formula, space group, system, method, remark, result
Ba₂MgIn₃, "Cm, monoclinic", P = 0.5 GPa, HSE12s+SOC, -, cell volume per atom 33 Å^3/atom
BaMn₂Sb₂, "I4/mmm, tetragonal", uniaxial [100] strain of +1%, vdW-DF-C09, not the ground state, net spin moment 1.4 μ_B/atom
ErPtBi, "F4̄3m, cubic", -, DFT (PBEsol), doubtful, mean density of states in a window of roughly ±0.2 eV centred on EF 2.760 states/eV per atom
W₂ZnO₄, "Fd3̄m, cubic", -0.75% equibiaxial strain in (111), HISS, -, theoretical energy band gap 0.0 eV
VMoF₆, "R3̄, rhombohedral", uniaxial [112̄0] strain of +2.25%, DFT (PBEsol), without LO-TO splitting, highest-frequency Γ mode without LO–TO splitting 505 1/cm
disodium tetrachloromercurate, "Cmmm, orthorhombic", -, BEEF-vdW, -, highest Γ-point phonon frequency of the simulation cell 195.4 1/cm
In₅P₂AsSb₂, "I4̄m2, tetragonal", -, PET-MAD-S 1.6 (machine-learned potential), -, isotropic shear modulus μ (Hill approximation) 24.63 GPa; Young's modulus E in the Hill approximation 64.08 GPa; C11 92.67 GPa; C12 25.88 GPa; C13 42.67 GPa; C33 75.07 GPa
MgZn3S2Se2, R3m, -1% uniaxial strain along [0001], DFT-LDA, -, strain energy per atom 0.667 meV per atom; tension-positive uniaxial stress -0.998 GPa